Computed values

Task: estimate the DFT (PBEsol) result for RuCoSi2 (space group P4/mmm).
Answer: elastic modulus C13 167.1 GPa, elastic modulus C33 443.5 GPa, elastic modulus C44 78.22 GPa, Drude plasma energy ħω_p averaged over directions 4.484 eV, ω_p (basal plane) 4.920 eV and intraband plasma energy for polarisation parallel to the c axis 3.451 eV

Task: estimate the DFT (PBE) result for Ga2MoO6 (space group P4_2/mnm).
Answer: elastic modulus C13 128.8 GPa, elastic modulus C33 395.6 GPa, elastic modulus C44 82.20 GPa, ν_VRH 0.294, aggregate compressional wave velocity V_P 7.315 km/s and transverse elastic wave velocity in the polycrystal 3.952 km/s

Task: estimate the DFT (PBEsol) result for GaAl2P3 (space group I-4m2).
Answer: elastic modulus C13 64.34 GPa, elastic modulus C33 129.6 GPa, elastic modulus C44 61.40 GPa, ν_VRH 0.266, H_V (empirical estimate) 7.237 GPa and aggregate compressional wave velocity V_P 7.140 km/s

Q: What does PBE+D3(BJ) give for Al4Se3S (space group P3m1)?
A: The elastic modulus C13 is 9.49 GPa, the elastic modulus C33 is 36.93 GPa and the elastic modulus C44 is 8.46 GPa.

Q: What does r2SCAN meta-GGA give for In3GaH12 (space group R-3m)?
A: The elastic modulus C13 is 10.71 GPa, the elastic modulus C33 is 68.94 GPa, the elastic modulus C44 is 21.70 GPa, the ν_VRH is 0.182, the aggregate compressional wave velocity V_P is 4.678 km/s and the transverse elastic wave velocity in the polycrystal is 2.916 km/s.

Q: What does DFT (PBE) give for infinite-layer CaCuO2?
A: The elastic modulus C13 is 26.95 GPa, the elastic modulus C33 is 181.5 GPa, the elastic modulus C44 is 36.47 GPa, the ν_VRH is 0.269, the aggregate compressional wave velocity V_P is 6.704 km/s and the transverse elastic wave velocity in the polycrystal is 3.770 km/s.

Task: estimate the r2SCAN meta-GGA result for HfTaC2 (space group P4/mmm).
Answer: elastic modulus C13 123.8 GPa, elastic modulus C33 659.0 GPa, elastic modulus C44 203.6 GPa, ν_VRH 0.200, aggregate compressional wave velocity V_P 6.609 km/s and transverse elastic wave velocity in the polycrystal 4.048 km/s

Task: estimate the PBE+D3 result for Li4PH (space group I4_1/a).
Answer: elastic modulus C13 19.75 GPa, elastic modulus C33 82.48 GPa, elastic modulus C44 24.57 GPa, ν_VRH 0.301, aggregate compressional wave velocity V_P 6.705 km/s and transverse elastic wave velocity in the polycrystal 3.579 km/s